DFT results

Q: What does rMGGAC give for NaTl<sub>2</sub>NbSe<sub>4</sub> (#121)?
A: The harmonic average of the effective mass of holes over crystal directions is 0.553 m₀.

Task: estimate the hybrid DFT (HSE06) result for TaMo2N3 (Amm2) (on the lattice of TaNb2N3).
Answer: calculated band gap E<sub>g</sub> 0.00 eV

Q: What does DFT (r2SCAN) give for Cu2Co2PtNi (P4/mmm) (-1% biaxial strain in the (001) plane)?
A: The out-of-plane strain ε<sub>⊥</sub> for the (001) orientation is 1.373 %.

Q: What does SevenNet-0 (machine-learned potential) give for FeRuSi<sub>8</sub> (#65) (remark: without LO-TO splitting)?
A: The highest Γ-point phonon frequency is 403 cm⁻¹.